At the MACE-MPA-0 (machine-learned potential) level, YSc3B8 in P6/mmm, hexagonal shows a volume per atom of 10 Å³ per atom.
According to DFT (LDA), a sheet of In2SeS in Cm (1 layer) (remark: doubtful) has an electron affinity (EA) of 4.8 eV.